Calculated properties

compound	symmetry	case	functional	result
silver lead telluride Ag2PbTe3	Imm2, orthorhombic	-	r²SCAN+rVV10	ρ_calc 6.58 g/cm3; energy relative to competing phases 146 meV atom⁻¹; E_coh 2.88 eV per atom; density of states at the Fermi level 0.25 per eV per atom
ScCo	Pm-3m	no spin	r2SCAN	ρ_calc 5.80 g/cm3; E_coh 4.60 eV per atom; density of states at the Fermi level 0.364 per eV per atom
tetragonal yttrium digermanate	-	-	r2SCAN	ρ_calc 5.02 g/cm3; energy relative to competing phases 8 meV atom⁻¹; E_coh 6.11 eV per atom
CuV(PO4)2	P2_1/m, monoclinic	-	r²SCAN+U	ρ_calc 3.75 g/cm3; energy relative to competing phases 33 meV atom⁻¹
rubidium indium sulfide Rb4In2S5	P-1, triclinic	-	r²SCAN+rVV10	ρ_calc 3.55 g/cm3; energy relative to competing phases 1 meV atom⁻¹; E_coh 3.42 eV per atom
Ge7AsF32	I-43m, cubic	-	optB86b-vdW	ρ_calc 3.06 g/cm3
D03 Ta3W	Fm-3m	-	r2SCAN	ρ_calc 17.36 g/cm3; energy relative to competing phases 24 meV atom⁻¹; E_coh 8.00 eV per atom; density of states at the Fermi level 0.98 per eV per atom
Ge5Se6	C2/m	-	r2SCAN	ρ_calc 5.54 g/cm3; energy relative to competing phases 113 meV atom⁻¹; E_coh 3.29 eV per atom; density of states at the Fermi level 0.38 per eV per atom